Computed values

SnCdTe₂ in R3̄m; PET-MAD-S 1.6 (machine-learned potential); volume: 30.2 Å³ per atom
InAlO₃ in R32; DFT (PBE); volume: 10.9 Å³ per atom
3R delafossite CuYO₂; SevenNet-0 (machine-learned potential); volume: 15.8 Å³ per atom
InGaAl₄B₂P₈ in Pm; GFN1-xTB (tight binding); volume: 19.6 Å³ per atom